First-principles data

Task: estimate the r²SCAN+rVV10//rev-vdW-DF2 result for MoOCl4(ads) → MoOCl3(ads) + Cl(ads) on Mo(110) at an O precoverage of 10.7 nm⁻² (simulation cell of 1.12 nm² in the surface plane) (remark: the same calculation in rev-vdW-DF2 missed its lab check on clean surfaces' barriers; the layer rearranges into a higher form than its reference, and a lower one may exist; a pose with a barely broken bond is lower; an adsorbed state may be short-lived; it may split as it lands; the layer has a lower arrangement that the search missed; the barrier may be far too high, as the path may not begin at the reactant's lowest pose; a lower path, on which other bonds change too, may exist).
Answer: reaction barrier measured from the adsorbed reactant 0.75 eV

Task: estimate the rev-vdW-DF2 result for the reaction CHC(O)NC* → CNCO* + CH* on Ru(10-15) (remark: this method missed its lab check).
Answer: reaction barrier measured from the adsorbed reactant 0.69 eV

Q: What does rev-vdW-DF2 give for the reaction Rh(acac)(cod)* → Rh(cod)* + acac* on Rh(111) precovered with 3.8 NH per nm² (1.57 nm² cell, acac: acetylacetonate, cod: 1,5-cyclooctadiene) (remark: this method missed its lab check on clean surfaces' barriers; DFT didn't follow the whole path)?
A: The reaction barrier measured from the adsorbed reactant is 0.35 eV.